FePV (#194) was studied in PBEsol+SOC, where its DOS within ~0.2 eV of E_F equals 1.108 states/eV per atom.
Within WC, CaRuAl2 (P4/mmm) is found to have a DOS within ~0.2 eV of E_F of 0.360 states/eV per atom and an avg. Fermi velocity v_F of 4.568 10⁵ m/s.
GaLiMoOs (#216) (on the lattice of LiMoOsAl) was studied in HSE, where its DOS within ~0.2 eV of E_F equals 0.041 states/eV per atom.
Within HISS, LaTi2Zn4 (#139) is found to have a DOS within ~0.2 eV of E_F of 0.484 states/eV per atom.